DFT results

crystal  symmetry  system  method  remark  result
WRhPtNi  I-4m2  -  MS-B86bl  -  N(E) within ~0.4 eV of E_F 0.707 states/eV per atom
W3MoRu12  Pmm2  neutral Ru-site vacancy (site 5 of 8), 32-atom cell, chemical potentials of the pure elements  GGA-PBEsol  -  energy of formation 3.0 eV
PtPdSi  Pnma  -  r2SCAN+SOC  -  N(E) within ~0.4 eV of E_F 0.183 states/eV per atom
Y2RhAl4Ge2  I4/mmm  -  r2SCAN+SOC  -  N(E) within ~0.2 eV of E_F 0.242 states/eV per atom
Mg7PTe8  P1  intermediate defect pair  PBEsol+SOC  doubtful: it includes the strain energy of another functional's geometry  pair interaction energy (negative = attractive) -0.880 eV
CoGa2Al6  Immm  (010) surface plane, film 11.9 angstroms in thickness  HSE  -  N(E) within ~0.2 eV of E_F 0.314 states/eV per atom
NiCu3O6  Cmmm  Mn incorporated on the Cu sublattice (site 1 of 2), 1-in-9 replacement  r2SCAN+rVV10  doubtful: differences from other cells or methods may come from unequal k-meshes, smearings or other settings  largest atomic spin magnetic moment 3.204 μB
TaMn2S6  C2/m  -  r2SCAN+rVV10  -  average spacing between neighboring layers 5.755 Å
Y2Mn3FeGe4  C222  -  GGA-PBEsol  -  theoretical band gap 0.0 eV
CdZn4S4Se  I-4m2  P substituting for Se, 1 in 5  HSE  doubtful: it includes the strain energy of another functional's geometry  substitution energy E_sub 2.8 eV
Po3Se  Im-3m  -  HSE  -  theoretical band gap 0.0 eV
Ag2Cu3Al  -  (001) film, about 13 Å thick (on the ordered crystal's own axes), with Pt for the outermost Ag  GGA-PBEsol  -  theoretical band gap 0.0 eV